DFT results

LAK on r2SCAN geometries predicts that a Ga atom (bonded to 4 O at 1.81 to 1.89 Å) (the highest in coupling of 3 such) in amorphous oxide with a metal composition of In:Ga:Zn = 1:2:1 (defect-free, quenched sample 4) (remark: such values missed their lab check; a learned potential made the glass) has a ⁷¹Ga quadrupolar coupling constant C_Q of 18.7 MHz.
rev-vdW-DF2 predicts that the band of the rock of CH3 bonded to N (mixed with the Hf-N stretch of N bonded to two C and Hf; the 4th highest in wavenumber of 4 such; one mode per cell) at the reacting site after the step N-H* + HfCp(NMe2)3 → N-Hf(C5H5)(NMe2)2* + HNMe2 on β-Si3N4(0001) functionalized with NH2 at 6.0/nm² and NH at 6.0/nm² (1.5 nm² cell) (remark: not checked against measurements; the product may have lower forms; less sure, as it couples to atoms that were held) has an infrared intensity per cell for polarization perpendicular to the surface of 2.1 km/mol.
rev-vdW-DF2 predicts that gaseous Ag(C10H22O5)(hfac) (C10H22O5 has SMILES COCCOCCOCCOCCOC) (from the crystal with space group P21/c, 4 formula units per primitive cell) has a net dipole moment of 7.80 D and a ⟨Ag–O⟩ of 2.499 Å.
transition-state theory on rev-vdW-DF2//r2SCAN+rVV10 gives the reaction [C2HN3]H* + RuO4 → [C2HN3]ORuO2(OH)* at a full inhibitor layer of 1,2,4-triazole (bound by triazole + OH* → C2H2N3* + H2O; 3.4 per nm²) on amorphous SiO2 with 4.1×10¹⁴ OH/cm² (1.45 nm² cell, gas at 10 Pa) (remark: not checked against measurements; one patch of a glass that a learned potential made; the slab has a lower form; with estimated vibrations) a log10 of the net rate per site in s⁻¹ at 150 °C, ignoring competing reactions of -7.9, a log10 of the net rate per site in s⁻¹ at 250 °C, ignoring competing reactions of -6.3 and a log10 of the net rate per site in s⁻¹ at 350 °C, ignoring competing reactions of -5.3.
ωB97M-V//ωB97X-D3(BJ) gives the capture of a free electron by vapor-phase TeCl(NH2) with dissociation to TeCl⁻ + NH2 (remark: not checked against measurements) an E_th (thermochemical, 0 K) of 0.03 eV.
ωB97M-V/SMD//B3LYP-D4 gives the aqueous cleavage of the Si-O bond of SiF3-OSi(CH3)3 (a cluster model of a silylated oxide or low-k film) by acid hydrolysis with H3O⁺ (3 further explicit waters, etchant at 1 mol/L, associative path) (remark: this method missed its lab check; no saddle was found, so a constrained structure stands in for it) an electronic energy of the first transition state (Si-O bond formation) relative to the separated reactants of -10.5 kJ mol⁻¹.
rev-vdW-DF2//r2SCAN+rVV10 gives the reaction O-H* + GaMe3 → O-GaMe2* + CH4 (first ligand exchange) on hydroxylated wurtzite ZnO(0001) (5.6 bridging OH nm⁻²) (1.08 nm² cell) (remark: r2SCAN+rVV10 missed its lab check on barriers; the polar slab has an unscreened field) an energy of the transition state above the separated reactants of -0.22 eV and an energy barrier of the reverse surface reaction, from adsorbed products of 1.70 eV.
r2SCAN+rVV10 gives the band of the bend of H bonded to two Si (the lower in wavenumber of 2 such; one mode per cell) at the reacting site after the step Cl* + H* → HCl(g) (with both atoms from the first of two neighbouring top atoms that aren't dimerised (SiH-Cl and SiH-H); each site atom also has an outer H) on otherwise H-covered Ge(001)-2×1, with its top layer of Si (2.6 nm² cell) (remark: the product may have lower forms) a harmonic vibrational frequency of 565 cm-1 and a harmonic frequency with H replaced by D of 400 cm-1.